Computed values

r2SCAN gives ErCuAl in P-62m an Im ε_inter at ħω = 3 eV of 13 and an Im ε_inter at ħω = 5 eV of 6.7.
r2SCAN predicts that Zr2MgScC in P4/mmm has an Im ε_inter at ħω = 0.5 eV of 12, an Im ε_inter at ħω = 0.75 eV of 17, an Im ε_inter at ħω = 1 eV of 20, an Im ε_inter at ħω = 1.25 eV of 21, an Im ε_inter at ħω = 1.5 eV of 19 and an Im ε_inter at ħω = 2 eV of 16.
r2SCAN gives Zn2IrTi in P2_1/m an Im ε_inter at ħω = 3 eV of 18 and an Im ε_inter at ħω = 5 eV of 11.
r2SCAN predicts that Sn2VNb3C2 in P3m1 has an Im ε_inter at ħω = 0.5 eV of 52, an Im ε_inter at ħω = 0.75 eV of 51, an Im ε_inter at ħω = 1 eV of 38, an Im ε_inter at ħω = 1.25 eV of 28, an Im ε_inter at ħω = 1.5 eV of 23 and an Im ε_inter at ħω = 2 eV of 15.
r²SCAN+rVV10 predicts that YScAsTe in R3m has an Im ε_inter at ħω = 3 eV of 9.2 and an Im ε_inter at ħω = 5 eV of 8.0.
r2SCAN predicts that ScNb2B4 in Immm has an Im ε_inter at ħω = 0.5 eV of 36, an Im ε_inter at ħω = 0.75 eV of 21, an Im ε_inter at ħω = 1 eV of 18, an Im ε_inter at ħω = 1.25 eV of 19, an Im ε_inter at ħω = 1.5 eV of 19 and an Im ε_inter at ħω = 2 eV of 18.
r2SCAN predicts that BaZnSi in P-6m2 has an Im ε_inter at ħω = 3 eV of 15 and an Im ε_inter at ħω = 5 eV of 7.5.
r2SCAN gives WCaB4 in Pbam an Im ε_inter at ħω = 3 eV of 15 and an Im ε_inter at ħω = 5 eV of 10.
r2SCAN predicts that PtNi2Fe in P4/mmm has an Im ε_inter at ħω = 3 eV of 14 and an Im ε_inter at ħω = 5 eV of 6.1.
r2SCAN gives Pa2CsO6 in Fd-3m an Im ε_inter at ħω = 0.5 eV of 15, an Im ε_inter at ħω = 0.75 eV of 6.1, an Im ε_inter at ħω = 1 eV of 2.6, an Im ε_inter at ħω = 1.25 eV of 1.3, an Im ε_inter at ħω = 1.5 eV of 0.90 and an Im ε_inter at ħω = 2 eV of 1.1.
r2SCAN gives Pt7HfCa2As3 in I-4m2 an Im ε_inter at ħω = 0.5 eV of 27, an Im ε_inter at ħω = 0.75 eV of 32, an Im ε_inter at ħω = 1 eV of 30, an Im ε_inter at ħω = 1.25 eV of 27, an Im ε_inter at ħω = 1.5 eV of 25 and an Im ε_inter at ħω = 2 eV of 18.
r2SCAN gives Ga2AgIr2 in P4/mbm an Im ε_inter at ħω = 0.5 eV of 51, an Im ε_inter at ħω = 0.75 eV of 41, an Im ε_inter at ħω = 1 eV of 29, an Im ε_inter at ħω = 1.25 eV of 24, an Im ε_inter at ħω = 1.5 eV of 21 and an Im ε_inter at ħω = 2 eV of 13.
r2SCAN gives VFeNiGa in F-43m an Im ε_inter at ħω = 0.5 eV of 42, an Im ε_inter at ħω = 0.75 eV of 39, an Im ε_inter at ħω = 1 eV of 30, an Im ε_inter at ħω = 1.25 eV of 25, an Im ε_inter at ħω = 1.5 eV of 27 and an Im ε_inter at ħω = 2 eV of 28.
r2SCAN gives ZnPt2Ca in R-3m an Im ε_inter at ħω = 3 eV of 12 and an Im ε_inter at ħω = 5 eV of 5.4.
r2SCAN predicts that SnGa3Ni2La2 in Cmmm has an Im ε_inter at ħω = 0.5 eV of 34, an Im ε_inter at ħω = 0.75 eV of 36, an Im ε_inter at ħω = 1 eV of 25, an Im ε_inter at ħω = 1.25 eV of 22, an Im ε_inter at ħω = 1.5 eV of 21 and an Im ε_inter at ħω = 2 eV of 13.
r2SCAN predicts that CuPdNbTi in P4mm has an Im ε_inter at ħω = 3 eV of 16 and an Im ε_inter at ħω = 5 eV of 9.9.
r2SCAN gives Ga3Pt2Pd5 in C2/m an Im ε_inter at ħω = 3 eV of 12 and an Im ε_inter at ħω = 5 eV of 6.7.
r2SCAN predicts that Ba2Ge3 in Imm2 has an Im ε_inter at ħω = 3 eV of 12 and an Im ε_inter at ħω = 5 eV of 6.7.
r2SCAN gives BaSrMg6 in Amm2 an Im ε_inter at ħω = 3 eV of 4.6 and an Im ε_inter at ħω = 5 eV of 1.9.
r2SCAN predicts that Ag3Ga2Al6 in R-3m has an Im ε_inter at ħω = 0.5 eV of 230, an Im ε_inter at ħω = 0.75 eV of 109, an Im ε_inter at ħω = 1 eV of 83, an Im ε_inter at ħω = 1.25 eV of 64, an Im ε_inter at ħω = 1.5 eV of 47 and an Im ε_inter at ħω = 2 eV of 26.
r2SCAN gives InZn5Ba2 in Cmcm an Im ε_inter at ħω = 3 eV of 11 and an Im ε_inter at ħω = 5 eV of 3.9.
r2SCAN gives Sn2GaAgSr in I-4m2 an Im ε_inter at ħω = 0.5 eV of 71, an Im ε_inter at ħω = 0.75 eV of 32, an Im ε_inter at ħω = 1 eV of 19, an Im ε_inter at ħω = 1.25 eV of 21, an Im ε_inter at ħω = 1.5 eV of 26 and an Im ε_inter at ħω = 2 eV of 23.
r2SCAN predicts that Ta5AlGe2 in I4/mcm has an Im ε_inter at ħω = 3 eV of 15 and an Im ε_inter at ħω = 5 eV of 12.
r2SCAN predicts that Sr5Ag4Zn in P4/mmm has an Im ε_inter at ħω = 0.5 eV of 22, an Im ε_inter at ħω = 0.75 eV of 12, an Im ε_inter at ħω = 1 eV of 7.8, an Im ε_inter at ħω = 1.25 eV of 5.2, an Im ε_inter at ħω = 1.5 eV of 4.6 and an Im ε_inter at ħω = 2 eV of 7.5.
r2SCAN predicts that Sn2Pd6Te in P-62m has an Im ε_inter at ħω = 0.5 eV of 72, an Im ε_inter at ħω = 0.75 eV of 54, an Im ε_inter at ħω = 1 eV of 30, an Im ε_inter at ħω = 1.25 eV of 24, an Im ε_inter at ħω = 1.5 eV of 23 and an Im ε_inter at ħω = 2 eV of 15.
r2SCAN gives In4Au2Pt in P-1 an Im ε_inter at ħω = 3 eV of 9.9 and an Im ε_inter at ħω = 5 eV of 4.0.
r2SCAN gives GaRuMg in I4mm an Im ε_inter at ħω = 0.5 eV of 12, an Im ε_inter at ħω = 0.75 eV of 11, an Im ε_inter at ħω = 1 eV of 15, an Im ε_inter at ħω = 1.25 eV of 22, an Im ε_inter at ħω = 1.5 eV of 24 and an Im ε_inter at ħω = 2 eV of 13.
r2SCAN predicts that V4Ta2C3P3 in C2/c has an Im ε_inter at ħω = 3 eV of 15 and an Im ε_inter at ħω = 5 eV of 12.
r2SCAN gives SnMg3La4 in R-3m an Im ε_inter at ħω = 3 eV of 11 and an Im ε_inter at ħω = 5 eV of 5.6.
r²SCAN+U gives cubic Mn7PbO12 an Im ε_inter at ħω = 0.5 eV of 8.6, an Im ε_inter at ħω = 0.75 eV of 8.9, an Im ε_inter at ħω = 1 eV of 7.7, an Im ε_inter at ħω = 1.25 eV of 5.1, an Im ε_inter at ħω = 1.5 eV of 2.2 and an Im ε_inter at ħω = 2 eV of 3.5.
r2SCAN gives Ga3Zn2Sr3 in Cmcm an Im ε_inter at ħω = 3 eV of 10 and an Im ε_inter at ħω = 5 eV of 3.9.
r2SCAN gives ZnCu2Zr in P6_3/mmc an Im ε_inter at ħω = 3 eV of 15 and an Im ε_inter at ħω = 5 eV of 9.9.